Computed values

| crystal | case | method | remark | result |
|---|---|---|---|---|
| interstitial F at the metastable form of the coincidence interface of IrAl(110) with O-terminated α-quartz SiO2(0001) | areal solute density 1/1.27 nm⁻², commensurate 10:6 surface cells, θ = 0°, ε(SiO$_{2}$) = 1.4%, -0.6% | r2SCAN | not checked against measurements; an idealized interface, with no sites tried inside the SiO2; the partner has distorted; the clean interface may be only metastable; the host has moments that may be an artifact; the conductor would break within itself first; the fracture surfaces are metastable; the bare oxygen-rich face may have a lower form | E$_{seg}$^FS, interstitial solute from bulk IrAl to the IrAl fracture surface (negative = bound) -7.47 eV |
| IrAl(110) / TaN(0001) (WC type, Ta-terminated) coincidence interface containing interstitial N | areal solute density 1/1.14 nm⁻², commensurate 9:16 surface cells, θ = 5.9°, ε(TaN) = -0.4%, -4.2% | r2SCAN | not checked against measurements; an idealized interface, with no sites tried inside the TaN; the host has moments that may be an artifact; the conductor would break within itself first | fracture-surface segregation energy of an interstitial solute relative to bulk IrAl, solute on the TaN side (negative if bound) -6.09 eV |